Simulation summary

initially bare Al(100), after adsorbing 12.6 N per nm², reaction NH3(g) → N(surface) + 3/2 H2(g), 1.27 nm² cell by rev-vdW-DF2//r2SCAN+rVV10 (remark: r2SCAN+rVV10 missed its lab check; a rebuilt layer, which a real surface needn't reach) => average reaction energy from zero to this coverage -1.34 eV
initially clean Ru(10-10) after adsorption of 4.4 F atoms per nm², reaction F(g) → F(surface), periodic surface cell, 0.92 nm² in area by rev-vdW-DF2//r2SCAN+rVV10 (remark: r2SCAN+rVV10 missed its lab check; its electronic state is in doubt; r2SCAN+rVV10's magnetism here may be an artefact) => average reaction energy from zero to this coverage -4.53 eV
Cl/ZrN(100) with 2.4 Cl atoms nm⁻² adsorbed on the originally clean surface, reaction Cl(g) → Cl(surface), periodic surface cell, 0.84 nm² in area by r2SCAN+rVV10 (remark: not checked against measurements) => average reaction energy from zero to this coverage -4.75 eV
initially bare m-ZrO2(-111) after substitution of 6.8 O/nm² by 2 Br per O removed, reaction O(surface) + 2 HBr(g) → 2 Br(surface) + H2O(g), periodic surface cell, 1.33 nm² in area by rev-vdW-DF2//r2SCAN+rVV10 (remark: not checked against measurements; a rebuilt layer, which a real surface needn't reach) => mean energy of reaction for raising the coverage from 5.3 per nm² to this value 0.16 eV
GaN(0001) with 5.7 × 10¹⁴ HF/cm² adsorbed on an initial termination of 75% Ga–NH2 and 25% Ga–NH3, reaction HF(g) → HF(surface, split or whole), periodic surface cell, 1.05 nm² in area by HSE06//r2SCAN+rVV10 (remark: not checked against measurements; the polar slab has an unscreened field) => average reaction energy from zero to this coverage -1.29 eV, mean energy of reaction for raising the coverage from 3.8 per nm² to this value -1.19 eV
mono-H-terminated Ge(100)-(2×1) (one H bonded to each dimer atom) following adsorption of 1.6 HCl per nm², reaction HCl(g) → HCl(surface, split or whole), periodic surface cell, 1.28 nm² in area by rev-vdW-DF2//r2SCAN+rVV10 (remark: r2SCAN+rVV10 missed its lab check on metals; a rebuilt layer, which a real surface needn't reach) => average reaction energy from zero to this coverage -0.64 eV, mean energy of reaction for raising the coverage from 0.8 per nm² to this value -0.67 eV
Si0.5Ge0.5(100) p(2×2) buckled-dimer surface with 0.8 O atoms nm⁻² adsorbed on the initially clean surface, reaction H2O(g) → O(surface) + H2(g), periodic surface cell, 1.23 nm² in area by RPBE//r2SCAN+rVV10 (remark: r2SCAN+rVV10 missed its lab check on metals; a rebuilt layer, which a real surface needn't reach; one random arrangement of the alloy) => average reaction energy from zero to this coverage -0.84 eV
surface obtained from bare rutile GeO2(110) by removing 2.8 O per nm² and incorporating 2 Br for every O lost, reaction O(surface) + Br2(g) → 2 Br(surface) + 1/2 O2(g), periodic surface cell, 1.07 nm² in area by rev-vdW-DF2//r2SCAN+rVV10 (remark: not checked against measurements; sensitive to the slab's thickness) => average reaction energy from zero to this coverage 0.60 eV